DFT results

Cu3AsSe4 (Pmn21) by r2SCAN meta-GGA -> electronic density of states near the Fermi level (within about 0.4 eV) 0.300 states/eV per atom
WC-type ruthenium monoboride, point defect N_B, doped with 5.56% nitrogen by rSCAN -> electronic density of states near the Fermi level (within about 0.4 eV) 0.297 states/eV per atom
yttrium hexaboride (YB6) (Pm-3m) by mBEEF -> electronic density of states near the Fermi level (within about 0.4 eV) 0.122 states/eV per atom
Pt2Te3 (R-3m), point defect Sn_Pt (next to 6 Te), 1 out of 16 by DFT-LDA -> electronic density of states near the Fermi level (within about 0.4 eV) 0.365 states/eV per atom
HfGe (Fm-3m), point defect Si_Ge, 1 out of 16 by r2SCAN+SOC -> electronic density of states near the Fermi level (within about 0.4 eV) 0.209 states/eV per atom
CoPtNi3Al5 (P4mm) by DFT-LDA -> electronic density of states near the Fermi level (within about 0.4 eV) 0.463 states/eV per atom
Mn3Cu3Se8 (R-3m), neutral Mn-on-Cu antisite (4-fold site), 28-atom cell by BLYP -> electronic density of states near the Fermi level (within about 0.4 eV) 0.573 states/eV per atom, DOS spin polarization near EF 22.86 %, net spin magnetization integrated over the cell 22.58 μB, maximum site-projected spin moment 4.031 μB
Y5Ga2Sn (Fmmm), point defect v_Y⁰ (3-fold site), 32-atom host supercell by HSE06 hybrid DFT -> electronic density of states near the Fermi level (within about 0.4 eV) 0.607 states/eV per atom
SnTiNb2S8, point defect v_Nb⁰ (site 1 of 2) in a sheet, 36-atom host supercell by HSE06 hybrid DFT -> electronic density of states near the Fermi level (within about 0.4 eV) 0.157 states/eV per atom
Hf4SSe3Te4 (Pm), neutral Hf vacancy (site 1 of 4), 24-atom cell by rVV10 -> electronic density of states near the Fermi level (within about 0.4 eV) 0.192 states/eV per atom
dihafnium sulfide (Hf2S) (P6_3/mmc), vanadium atom occupying a hafnium lattice site, 1 out of 16 by HSE06 hybrid DFT -> electronic density of states near the Fermi level (within about 0.4 eV) 0.247 states/eV per atom, DOS spin polarization near EF 4.03 %, net spin magnetization integrated over the cell 2.609 μB, maximum site-projected spin moment 2.330 μB
ScPd2Pb (Fm-3m) by DFT (PBEsol) -> electronic density of states near the Fermi level (within about 0.4 eV) 0.484 states/eV per atom